DFT results

| Crystal | Space group | Case | Theory | Semilocal ionisation energy [eV] | Semilocal electron affinity [eV] |
|---|---|---|---|---|---|
| Ba2MgO2F2 | I4/mmm | (001) surface | r²SCAN | 3.17 | -0.65 |